{"compound": "monoclinic hafnium oxide", "space_group": "P21/c", "system": "complex of a N interstitial and a Ti-for-Hf substitution, charge 0, spin 1/2, about C1 symmetry, nucleus: Ti with 7 O at 1.94 to 2.54 Å and 1 N at 2.04 Å, part of the defect, 2.04 Å from the atom with the most spin", "method": "PBEsol on HSE06 geometries", "remark": "this charge is never the stable one", "net spin within the atom's Voronoi cell [electrons]": -0.027}
{"compound": "3C-silicon carbide", "space_group": "F-43m", "system": "Pt-for-Si substitution, 3C polytype, charge 0, spin 1, about Cs symmetry, nucleus: C with 4 Si at 1.88 to 1.89 Å, 4.76 Å from the atom with the most spin, mean of 4 alike, the higher in isotropic coupling's size of 2 such", "method": "r²SCAN on HSE06 geometries", "remark": "the ground state is unsure", "net spin within the atom's Voronoi cell [electrons]": 0.014}